Simulation summary

La₂Au₃Ga₄Sn (P4̄m2, tetragonal)
functional: r²SCAN
electrons per atom (filled shells, La 5d): 2.1
band centre from the Fermi level (filled shells, La 5d): -2.49 eV
electrons per atom (filled shells, La 4f): 0.2
band centre from the Fermi level (filled shells, La 4f): -1.80 eV
electrons per atom (filled shells, Au 5d): 9.5
band centre from the Fermi level (filled shells, Au 5d): -5.30 eV

CsRb₂LaF₆ (C2/m, monoclinic)
functional: r²SCAN
electrons per atom (filled shells, La 4f): 0.2
band centre from the valence band top (filled shells, La 4f): -0.56 eV
electrons per atom (filled shells, F 2p): 5.7
band centre from the valence band top (filled shells, F 2p): -0.75 eV

γ-titanium monohydride (P4₂/mmc, tetragonal)
functional: r²SCAN
electrons per atom (filled shells, Ti 3d): 3.0
band centre from the Fermi level (filled shells, Ti 3d): -1.72 eV
electrons per atom (filled shells, H 1s): 1.2
band centre from the Fermi level (filled shells, H 1s): -6.35 eV

indium orthotantalate (InTaO₄) (Pnc2, orthorhombic)
functional: r²SCAN
electrons per atom (filled shells, In 5s): 0.5
band centre from the valence band top (filled shells, In 5s): -4.85 eV
electrons per atom (filled shells, In 5p): 0.7
band centre from the valence band top (filled shells, In 5p): -3.27 eV
electrons per atom (filled shells, Ta 5d): 2.3
band centre from the valence band top (filled shells, Ta 5d): -3.54 eV

BiCuO3 (Pnma)
functional: r²SCAN
electrons per atom (filled shells, O 2p): 5.0
band centre from the valence band top (filled shells, O 2p): -2.90 eV

Ba6Co7F26 (Cm)
functional: r²SCAN+U
electrons per atom (filled shells, Ba 5p): 6.0
band centre from the valence band top (filled shells, Ba 5p): -10.88 eV
electrons per atom (filled shells, Co 3d): 7.1
band centre from the valence band top (filled shells, Co 3d): -2.26 eV
electrons per atom (filled shells, F 2p): 5.8
band centre from the valence band top (filled shells, F 2p): -3.84 eV

Nb₁₂IrSn₃ (Pmmm, orthorhombic)
functional: r²SCAN
electrons per atom (filled shells, Nb 4d): 4.3
band centre from the Fermi level (filled shells, Nb 4d): -2.02 eV
electrons per atom (filled shells, Ir 5d): 7.7
band centre from the Fermi level (filled shells, Ir 5d): -3.49 eV
electrons per atom (filled shells, Sn 5s): 1.2
band centre from the Fermi level (filled shells, Sn 5s): -8.51 eV

full-Heusler Fe₂MnSi
functional: r²SCAN
electrons per atom (filled shells, Fe 3d): 7.1
band centre from the Fermi level (filled shells, Fe 3d): -1.99 eV
electrons per atom (filled shells, Mn 3d): 5.8
band centre from the Fermi level (filled shells, Mn 3d): -2.61 eV
electrons per atom (filled shells, Si 3p): 3.2
band centre from the Fermi level (filled shells, Si 3p): -4.67 eV